Crystal & System & Functional & Remark & BE(Mo 3d5/2) relative to the Fermi edge with single-line experimental calibration [eV] & XPS chemical shift of Mo 3d5/2 from the substrate component [eV] & Initial-state term of ΔE$_{B}$(Mo 3d5/2) relative to the substrate line [eV] & Mo 3d5/2 final-state shift vs. the substrate line [eV] \\
\hline
adsorbate-free Mo(110) & surface Mo atom (bonded to 10 Mo, and to Ti and Br of the adsorbate; level with the adsorbate-free surface's top heavy atom; one of 4 alike) beside reacted TiBr4 (split into Br2Ti (on Mo) and 2 × Br (on Mo)), coverage 0.89 per nm² & r2SCAN ΔSCF on r2SCAN+rVV10 geometries & its lab check passed, but had no case like this; other products may be lower & 227.65 & -0.24 & -0.19 & -0.05 \\